{"compound": "monoclinic K1 Mn1 O6 Si2", "space_group": "C2/c", "method": "r²SCAN+U", "largest site-resolved magnetic moment [μ_B]": 3.39, "μ_0M_s [T]": 0.41, "energy of the lowest non-ferromagnetic order relative to the ferromagnetic state [meV per magnetic atom]": 2}
{"compound": "monoclinic Co1 Cr1 La2 O6", "space_group": "P2_1/c", "method": "r²SCAN+U", "formation energy per atom [eV/atom]": -2.9}
{"compound": "tetragonal MgGa2S4 (magnesium thiogallate)", "space_group": "I-4", "method": "r2SCAN", "calculated density [g/cm3]": 3.12, "formation energy with respect to competing phases [meV per atom]": 6, "energy of cohesion [eV/atom]": 3.82}
{"compound": "hexagonal In1 Se2 Ta1", "space_group": "P-6m2", "method": "r2SCAN", "formation energy per atom [eV/atom]": -0.7}